formula	symmetry	method	remark	result
Al1 In1 N4 Sc2	#6	PET-OMAD-S (machine-learned potential)	-	shear modulus (Hill average) 49.70 GPa; Young's modulus (Hill average) 134.0 GPa; highest zone-centre vibration of the computed cell 650.8 cm⁻¹; energy of mixing from ScInN2 and ScAlN2 in the Pmc21 structure 39.13 meV/atom; Poisson's ratio (Hill average) 0.348; longitudinal speed of sound in a polycrystal 6.923 km/s
Ir2Co3	I4/mmm	DFT-r2SCAN	doubtful	shear modulus (Hill average) 115.4 GPa; Young's modulus (Hill average) 302.3 GPa; elastic constant C11 406.5 GPa; elastic constant C12 141.6 GPa; elastic constant C13 239.4 GPa; elastic constant C33 325.4 GPa